H-covered Si(001)-2×1, neutral Ge atom on Si's site, 2.36 nm² cell / rev-vdW-DF2//r2SCAN+rVV10 (remark: r2SCAN+rVV10 missed its lab check) / E(layer 6) − E(layer 9) 0.00 eV